First-principles data

LiLuMg18Se16S4 [P3m1] was studied in HSE06, where its calculated VBM–CBM gap equals 0.74 eV.
Experimentally, Sn2SiS4 (monoclinic, P21/c) has a band gap of 2.0 eV. Sn2SiS4 [P21] was studied in G0W0 with spin-orbit coupling, where its calculated VBM–CBM gap equals 2.57 eV.